DFT results

At the r2SCAN level, O on C's site at the C core of the 90° Shockley partial in SiC [F-43m] (Burgers vector 1/6⟨112⟩, line along ⟨110⟩, glide plane (111), core structure: glide set, with the double-period reconstruction, one defect per 12.3 Å of line) shows an O nearest-neighbour distance at the dislocation core (q = 0) of 1.73 Å, a Löwdin charge on O at the dislocation core in charge state 0 of -0.73 e, a distance of the lowest-energy site from the dislocation core centre, charge state 0 of 0.3 Å and an excess Voronoi volume, in the undecorated dislocation core, of the lowest-energy site for defect charge 0 of -5.6 %.
According to r2SCAN, O on N's site at the threading edge (a-type) dislocation in GaN [P63mc] (Burgers vector 1/3⟨11-20⟩, line along [0001], glide plane (1-100), core structure: 8 ring, one defect per 10.4 Å of line) has a nearest-neighbour distance of O in the bulk, charge state +1 of 2.03 Å and a Lowdin charge of O, bulk defect in charge state +1 of -0.66 e.